antipolar o-HfO$_2$ (Pbca) with 6.25% Nd cation substitution compensated by 1.56% vacancies on the O sublattice (coherent with the (001) plane of the polar phase at 0% biaxial strain, in its own most stable orientation, one SQS supercell (Hf$_{30}$Nd$_2$O$_{63}$)) was studied in r²SCAN+rVV10 (remark: not checked against measurements), where its energy relative to the polar Pca21 film equals -13.5 meV per formula unit.

Within RPBE, Pd_2 cluster on the clean RuAl(110) surface (most stable structure located, not reacted with the substrate) (remark: the same calculation in r2SCAN+rVV10 missed its lab check) is found to have a binding energy per atom against isolated adatoms (positive if bound) of 0.00 eV, an energy to detach one atom as an isolated adatom of 0.01 eV and a binding energy per atom against free atoms (positive if bound) of 3.26 eV.

the transition state of the gas-phase oxidative addition IrH(PF3)3 + SiH2Cl2 → IrH(SiH2Cl)Cl(PF3)3 (singlet path) was studied in ωB97X-D3(BJ), where its magnitude of the imaginary frequency equals 136 cm-1 and its total Hirshfeld charge on the first reactant's atoms equals 0.14 e.

Within r²SCAN-D4/SMD//B3LYP-D4, the aqueous cleavage of the Ge-Ge bond of GeH2(GeH3)-GeH3 (a cluster model of germanium) by water (no further explicit waters, etchant at 1 mol/L, direct path with no adduct) (remark: this method missed its lab check; the change with temperature is unreliable; ωB97M-V's barriers for Ge and SiGe are far above those from measured etch rates) is found to have a log10 of the Eyring rate per bond in s⁻¹ (80 °C, in pure water) of -16.3 and a log10 of the Eyring rate per bond in s⁻¹ (160 °C, in pure water) of -11.6.

Within ωB97M-V//r²SCAN+rVV10 with a CCSD(T) cluster correction, the etch step (*O)2Si(OH)2 + HF(g) + MeOH(g) → (*O)2SiF(OH) + CH3OH(g) + H2O(g) (HF replacing OH, with MeOH as the proton's relay) on α-quartz SiO$_2$(0001) with 9.7 Q2 silanols (OH groups) per nm² (1.44 nm² slab cell) (remark: r2SCAN+rVV10 missed its lab check on barriers) is found to have an activation barrier (from the start of the path) of 0.69 eV, a transition-state energy (relative to the separated reactants) of -0.26 eV, a reverse barrier (from the adsorbed products) of 0.65 eV and an overall barrier (largest rise from any state to a later one, desorption included) of 0.94 eV.

A defect pair of a substitutional F impurity at the O site and antisite Si on the Hf sublattice in zircon-type HfSiO$_4$ (charge 0, spin 1/2, about C1 symmetry, nucleus: Hf with 8 O at 2.05 to 2.30 Å, 3.17 Å from the atom with the most spin) was studied in DD-PBE0 on HSE06 geometries (remark: the isotropic part lacks core polarization), where its isotropic ¹⁷⁷Hf hyperfine coupling a equals 1.93 MHz and its axial ¹⁷⁷Hf hyperfine coupling b (A∥ = a + 2b) equals 0.17 MHz.

Within r²SCAN on HSE06 geometries, a substitutional Sr impurity at the Hf site in ordered Hf$_{0.5}$Zr$_{0.5}$O$_2$ (Pc) (polar orthorhombic phase, Hf and Zr in alternate (001) planes, charge -1, spin 1/2, about C1 symmetry, nucleus: Hf with 7 O at 2.03 to 2.26 Å, 2.08 Å from the atom with the most spin) (remark: this charge is never the stable one) is found to have a net spin on the atom (in its Voronoi cell) of -0.013 electrons.

A Ga atom (neighbours O at 1.82, 1.83, 1.86 and 1.88 Å; nearest metal Ga at 2.82 Å; 1.96 Å from the defect) at an O vacancy (charge +2; the missing O was bonded to 3 Ga; nearest metals Ga at 2.0 Å, Ga at 2.1 Å, Ga at 2.7 Å, Ga at 2.7 Å and Zn at 3.2 Å) in a-GaZnO (Ga:Zn = 5:1) was studied in HSE06 ΔSCF on r²SCAN geometries (remark: not checked against measurements; a learned potential made the glass; without the cell's charged background, about 0.2 eV higher per unit of positive charge), where its core-level Ga 2p binding-energy shift (relative to its element's mean in the defect-free film) equals 0.23 eV.

Within LDA, perovskite (BaTiO$_3$)_8 containing 2 Ba-site Y and 2 Ti-site Al (solid solution modeled by a single SQS, zero applied stress, Cm space group, a ≤ b ≤ c in pseudocubic notation) (remark: the same calculation in PBEsol on the r2SCAN+rVV10 structure missed its lab check) is found to have an optical permittivity along a of 5.83, an optical permittivity along b of 5.83 and an optical permittivity along c of 5.61.

Within CCSD(T)//ωB97X-D3(BJ), the gas-phase dissociative ionization e⁻ + Si(CH2SiMe3)F3 → Si(CH2SiMe3)F2 + F⁺ + 2 e⁻ (remark: not checked against measurements) is found to have a thermochemical threshold energy at 0 K of 24.42 eV.

Be-substituted wurtzite ZnO (1 Be replacing Zn, 16 formula units) (at zero stress) was studied in r²SCAN+rVV10 (remark: not checked against measurements; the wurtzite cell's phonons weren't tested), where its energy relative to the rock-salt phase equals -210.6 meV per formula unit.

gaseous Zr(OMe)4(OMe2) (name: (dimethyl ether)tetramethoxozirconium) was studied in ωB97X-D3(BJ), where its shortest Zr-O distance (center to ligand) equals 1.933 Å, its longest Zr-O distance (center to ligand) equals 2.410 Å, its smallest O-Zr-O angle equals 78 degrees and its largest O-Zr-O angle equals 175 degrees.

a single Zr adatom on W(211) was studied in PBEsol, where its distance to the nearest W atom (at its lowest site) equals 2.70 Å, its height above the clean surface's outermost atom (at its lowest site) equals 1.36 Å, its Bader charge (at its lowest site) equals 0.85 e and its magnitude of its Hirshfeld spin moment (at its lowest site) equals 0.00 μB.

Within PBEsol ΔSCF on r²SCAN+rVV10 geometries, a C atom (in a molecule with no bond to the surface; bonded to 2 H, N and C; one of 4 alike) of intact adsorbed Hf(NEtMe)4 on hydroxylated α-Al2O3(0001), with 15.3 bridging OH per nm² (coverage 0.73 per nm²) (remark: not checked against measurements) is found to have a core-level C 1s binding-energy shift (relative to C bonded to 2 H, N and C in gaseous Hf(NEtMe)4) of -0.76 eV.

Within r2SCAN, an H atom (neighbours Ga at 1.59 Å (which has 3 O); nearest O at 2.56 and 2.75 Å) at an O vacancy holding one H (charge -1; as H on metal; the missing O was bonded to 2 In and 1 Ga; nearest metals Ga at 2.0 Å, In at 2.4 Å, In at 2.4 Å, Zn at 3.1 Å and Ga at 3.1 Å) in amorphous oxide with a metal composition of In:Ga:Zn = 2:1:3 (remark: such values missed their lab check, which had only other elements; a learned potential made the glass; it may ionize in a larger cell; metals trap two of the electrons, and in HSE06 such forms are almost never as stable as charge +1; includes a lasting rearrangement of the glass) is found to have a quadrupole coupling C_Q of ²H of 0.072 MHz and a field-gradient asymmetry η of 0.10.

the gas-phase dissociative ionization e⁻ + BH(tBu)2 → BH(tBu)⁺ (rearranged) + tBu + 2 e⁻ was studied in ωB97M-V//ωB97X-D3(BJ) (remark: not checked against measurements), where its thermochemical threshold energy at 0 K equals 9.70 eV.

Within PBEsol on HSE06 geometries, a defect pair of a substitutional Sn impurity at the Ge site and a H interstitial in zincblende Si$_{0.5}$Ge$_{0.5}$ (an ordered alloy, charge 0, spin 1/2, about C3v symmetry, nucleus: Si with 3 Ge at 2.39 to 2.40 Å and 1 Sn at 2.55 Å, 2.55 Å from the atom with the most spin, mean of 3 alike) (remark: this charge is never the stable one; sensitive to the k-mesh) is found to have a net spin on the atom (in its Voronoi cell) of 0.022 electrons.

Within r²SCAN+rVV10 on rev-vdW-DF2 geometries, an ordered monolayer of the sulfonic acid C6H6O3S (R-SO3H → RSO3* + ½ H2, R = phenyl) on bare (100)-oriented TiN surface (1-molecule cell, 3.74 molecules/nm²) (remark: not checked against measurements) is found to have a reaction energy per molecule (from the uncoated surface and the gas, negative if favourable) of -3.17 eV and a work function of the uncoated surface of 2.80 eV.

Within r2SCAN, oxygen vacancy with incorporated nitrogen near the interface between amorphous HfO$_2$ and the amorphous InGaZn$_4$O$_7$ beneath it (0.2 Å deep in a-HfO$_2$, measured from interface 1) (remark: one site in one model; the defect moves or rebonds away from this site; a lower structure may be missing; the passivant doesn't stay bonded at the defect; a nearby site is lower; a lower state of another sort isn't counted; includes a wider rearrangement of the stack; not checked against measurements) is found to have a passivation reaction energy (negative if exothermic) exchanging atoms with N2 molecules (Fermi level at mid-gap of amorphous InGaZn4O7) of 2.02 eV and a passivation reaction energy (negative if exothermic) from NH3, releasing 3/2 H2 (Fermi level at mid-gap of amorphous InGaZn4O7) of 3.01 eV.

An O atom (bonded to 4 In; to 3 In and 1 Zn without the defect; 2.38 Å from the defect) at an O vacancy holding one H (charge -1; as H on metal; the missing O was bonded to 3 In and 1 Zn; nearest metals Zn at 1.7 Å, In at 1.9 Å, In at 2.7 Å, Zn at 3.1 Å and In at 3.2 Å) in amorphous oxide with a metal composition of In:Ga:Zn = 5:1:6 was studied in LAK on r²SCAN geometries (remark: such values missed their lab check; a learned potential made the glass; metals trap two of the electrons, and in HSE06 such forms are almost never as stable as charge +1), where its quadrupole coupling C_Q of ¹⁷O equals 3.43 MHz.

Within transition-state theory on rev-vdW-DF2 with r²SCAN+rVV10's prefactor, an isolated Cr atom on 2×1-reconstructed Si(100) with each dimer atom capped by one Cl (remark: the same calculation in r2SCAN+rVV10 missed its lab check on barriers; the adatom is metastable, as it's lower once it enters or rearranges the surface) is found to have a rate per path of hopping in the easiest direction (25 °C) of 2.5e+09 s⁻¹, a rate per path of hopping in the easiest direction (100 °C) of 8e+09 s⁻¹ and a rate per path of hopping in the easiest direction (250 °C) of 3.1e+10 s⁻¹.

A freestanding 1.19-nm-thick (10$\bar{1}$0)-oriented thin film of hexagonal Re (P6$_3$/mmc) (10 atomic layers thick, both Re surface layers 0.80 Å above the subsurface layer as cut, current in the [0001] direction at 300 K) was studied in r2SCAN (remark: not checked against measurements), where its ballistic conductance per width (Fermi level shifted by -0.2 eV) equals 17.2 G₀/nm, its ballistic conductance per width (Fermi level shifted by -0.1 eV) equals 17.6 G₀/nm, its ballistic conductance per width (Fermi level shifted by +0.1 eV) equals 15.6 G₀/nm and its ballistic conductance per width (Fermi level shifted by +0.2 eV) equals 15.4 G₀/nm.

Within PW6B95-D3(BJ)//ωB97X-D3(BJ), the product complex for the gas-phase silylation reaction RhCl3 + SiH2Cl2 → Rh(SiHCl2)Cl2 + HCl (multiplicity = 1) (remark: not checked against measurements; a ground state's spin is unsure) is found to have an enthalpy at 298 K relative to the separated reactants of -161.5 kJ/mol.

Within PBEsol + Kubo-Greenwood, a random distribution of Ta on the Ru sublattice of hexagonal Ru (P6$_3$/mmc) (c = 3.1/100 per lattice site, no phonons, direction-averaged) is found to have a residual resistivity of 8.3 μΩ cm and a residual resistivity per defect concentration of 2.7 μΩ cm per % of sites.

the gas-phase dissociative ionization e⁻ + TiCl3(Me-amd) → TiCl2(Me-amd)⁺ + Cl + 2 e⁻ (Me-amd: N,N'-dimethylacetamidinato) was studied in PBE0-D3(BJ)//ωB97X-D3(BJ) (remark: not checked against measurements), where its thermochemical threshold energy at 0 K equals 10.11 eV.

A defect pair of a substitutional Mg impurity at the In site and antisite P on the In sublattice in cubic InP (F$\bar{4}$3m) (charge -1, C1 symmetry, local vibrational mode: the 3rd highest of 14 found about its light atoms) was studied in r2SCAN (remark: further local modes may be missing), where its isotope shift of the harmonic wavenumber (²⁶Mg in place of ²⁴Mg at the defect's Mg) equals -6.0 cm-1.

An ordered alloy with Al on 1 of 16 Ge sites in Ge (Fd-3m) (neutral Ge15Al cell of symmetry F-43m, in tension along [111], other stresses relaxed) was studied in r2SCAN (remark: on a k-mesh that may miss the band edges), where its computed band gap (from the highest filled to the lowest empty level, so zero if the guest adds carriers, at 12.5% tensile strain) equals 0.00 eV, its computed band gap (from the highest filled to the lowest empty level, so zero if the guest adds carriers, at 15% tensile strain) equals 0.00 eV, its computed band gap (from the highest filled to the lowest empty level, so zero if the guest adds carriers, at 17.5% tensile strain) equals 0.00 eV, its computed band gap (from the highest filled to the lowest empty level, so zero if the guest adds carriers, at 18.6% tensile strain) equals 0.00 eV, its computed band gap (from the highest filled to the lowest empty level, so zero if the guest adds carriers, at 20% tensile strain) equals 0.00 eV and its computed band gap (from the highest filled to the lowest empty level, so zero if the guest adds carriers, at 22.5% tensile strain) equals 0.00 eV.

Within r2SCAN, solute Rh atoms in tetragonal molybdenum silicide (MoSi$_2$) (I4/mmm) (chemical potentials bounded by the elemental phases or spontaneous vacancy formation, competing compounds not considered) (remark: not checked against measurements; may not be converged with the cell's size; this route is in doubt) is found to have an equilibrium activation energy of diffusion as an interstitial, from its most stable site (Mo-rich) of 5.71 eV and an equilibrium activation energy of diffusion as an interstitial, from its most stable site (Si-rich) of 7.12 eV.

Within a mean-field microkinetic model on rev-vdW-DF2 (worse than guessing on published processes), thermal ALD of Ti5Si3 on Si/Ti-terminated Ti5Si3(0001) from Ti(N(CH3)2)2Cl2, then SiH2Cl2 (doses: 10 Pa for 2 s then 100 Pa for 10 s, with 5 s purges) (remark: this model missed its lab check; growth from the precursor alone may be false; the model has no sink for the precursor's carbon, so any that stays limits growth; some by-products' volatility is assumed; etching, with solid TiC favoured; that may be false, as this functional puts deposition too far uphill) is found to have a net Si growth per cycle (200 °C) of -0.22 atoms/nm² and a net Ti growth per cycle (200 °C) of -0.36 atoms/nm².

the reaction CO* → C* + O* on Al/Cu-terminated θ-CuAl2(101) was studied in rev-vdW-DF2 (remark: not checked against measurements; the surface itself rearranges), where its reaction energy (each species adsorbed separately) equals -1.52 eV.

MgZnO2 (Pmc21) with Sb on 6.25% of the Mg sites (1.3×10²¹ cm⁻³) (ordered alloy, periodic array of neutral dopants, at the undoped r2SCAN lattice, site symmetry m, no spin-orbit coupling) was studied in r2SCAN (remark: not checked against measurements; another form is close in energy, and other methods may prefer it; the Fermi level is uncertain), where its Fermi level above the conduction band edge equals 0.702 eV.

Within r²SCAN+rVV10 + harmonic transition-state theory on rescaled rev-vdW-DF2 geometries and vibrations, F out-diffusion at the Nb(110) surface (1.6 F/nm², most stable site at 2.15–4.3 Å depth → most stable site at depth ≤ 2.15 Å) (remark: not checked against measurements) is found to have a log10 of the rate constant in s⁻¹ (200 °C) of 3.9, a log10 of the rate constant in s⁻¹ (300 °C) of 5.4 and a log10 of the rate constant in s⁻¹ (400 °C) of 6.5.